DFT results

orthorhombic K2CuAs [Cmcm], holes in the valence band by HSE06 + spin-orbit coupling => highest power factor normalised by the relaxation time at 300 K 9.1 ×10¹⁰ W/(m K² s), highest power factor normalised by the relaxation time at 600 K 19 ×10¹⁰ W/(m K² s), highest power factor normalised by the relaxation time at 900 K 26 ×10¹⁰ W/(m K² s)
alpha-arsenic selenide by r2SCAN+rVV10 => root mean square displacement (RMSD) of As along the crystallographic a axis at 298 K 0.135 Å, r.m.s. amplitude of vibration of arsenic parallel to the b axis at 298 K 0.141 Å, square root of the c-axis mean-square displacement (MSD) of As at 298 K 0.108 Å, root mean square displacement (RMSD) of Se along the crystallographic a axis at 298 K 0.149 Å, r.m.s. amplitude of vibration of selenium parallel to the b axis at 298 K 0.138 Å, square root of the c-axis mean-square displacement (MSD) of Se at 298 K 0.120 Å